Compound & Space group & System & Functional & Remark & Result \\
\hline
orthorhombic HgMg$_2$Se$_3$TeZn & Pmm2, No. 25 & - & PBEsol & - & harmonic average of the effective mass of holes over crystal directions 0.248 m_e; Hill-averaged shear modulus G$_H$ 16.10 GPa; VRH-averaged elastic modulus E 43.52 GPa; highest Γ-point phonon frequency of the simulation cell 286.3 cm⁻¹; excess enthalpy over a mechanical mixture of Pmm2 Mg$_2$HgZnTe$_4$ and Pmm2 Mg$_2$HgZnSe$_4$ 13.24 meV per atom; isotropic Poisson ratio (VRH) 0.351 \\
InPOS3 & P1 & - & HSE06 & - & computed electronic band gap 3.71 eV \\
NaLa2RuO6 & C2/m & - & HSEsol & not the ground state & computed electronic band gap 2.32 eV \\
tetragonal AgO$_2$Sr & P4/mmm, No. 123 & - & r2SCAN & - & E$_{form}$ -1.67 eV/atom \\
tetragonal AgIn$_2$LiSe$_4$ & I$\bar{4}$, No. 82 & - & SOGGA & - & E$_{form}$ -0.56 eV/atom \\
tetragonal Ac$_2$MgO$_4$ & I4/mmm, No. 139 & - & r2SCAN & - & cell length a 3.954 Å; unit cell dimension c 13.14 Å; mass per unit volume 8.764 g/cm3; average nearest-neighbor distance 2.213 Å \\
tetragonal Pd$_2$PtV & P4/mmm, No. 123 & -0.8% biaxial strain parallel to (100) & HSE06 & - & DOS near E$_F$ (about ±0.2 eV) 0.407 states/eV per atom; spin polarization near the Fermi level 30.59 %; highest spin magnetic moment among all atomic sites 1.709 μB; E(ε) − E(0) 1.773 meV per atom; mean in-plane stress (negative in compression) -2.371 GPa \\
tetragonal CdPtW & P4/nmm, No. 129 & -1.5% biaxial strain parallel to (001) & PBEsol & - & mean atomic volume 16.3 A^3/atom \\
tetragonal AuMgZn$_2$ & P4/mmm, No. 123 & - & r2SCAN & - & DOS near E$_F$ (about ±0.2 eV) 0.273 states/eV per atom; average Fermi velocity 12.44 10⁵ m/s; direction-averaged ω$_p$ 9.082 eV; bare in-plane plasma frequency ω$_p$,ab 9.209 eV; bare c-axis plasma frequency ω$_p$,c 8.823 eV; directionally averaged resistivity–mean free path product 8.177 10⁻¹⁶ Ω m² \\
Ti4AuInN2 & P-6m2 & - & PET-OMat-S (machine-learned potential) & - & Hill-averaged shear modulus G$_H$ 79.98 GPa; VRH-averaged elastic modulus E 202.8 GPa; elastic constant C$_{11}$ 248.6 GPa; elastic constant C$_{12}$ 77.84 GPa; elastic constant C$_{13}$ 99.93 GPa; elastic constant C$_{33}$ 260.3 GPa \\
monoclinic AlNbO4 & C2/m & +3% uniaxial strain along [010] & r2SCAN & - & mean ε$_{trans}$ -0.732 % \\
cubic Ag$_2$GeLi & Fm$\bar{3}$m, No. 225 & - & LDA & - & DOS near E$_F$ (about ±0.2 eV) 0.236 states/eV per atom; average Fermi velocity 10.65 10⁵ m/s; Hill-averaged shear modulus G$_H$ 28.61 GPa; VRH-averaged elastic modulus E 77.76 GPa; elastic constant C$_{11}$ 103.8 GPa; elastic constant C$_{12}$ 86.09 GPa \\
TaIr2 & Cmcm & - & PBEsol & - & DOS near E$_F$ (about ±0.2 eV) 0.704 states/eV per atom; Hill-averaged shear modulus G$_H$ 149.8 GPa; VRH-averaged elastic modulus E 387.6 GPa; direction-averaged ω$_p$ 4.118 eV; directionally averaged resistivity–mean free path product 12.45 10⁻¹⁶ Ω m²; isotropic Poisson ratio (VRH) 0.294 \\
GaSbNP & P3m1 & - & RPA@r2SCAN & - & E$_{form}$ 0.14 eV/atom \\
cubic GaMn$_2$Re & Fm$\bar{3}$m, No. 225 & - & PBEsol & without LO-TO splitting & ω$_{max}$(Γ) 314 cm⁻¹ \\
PtRh2 & Cmcm & - & PBEsol & - & mean atomic volume 14.1 A^3/atom \\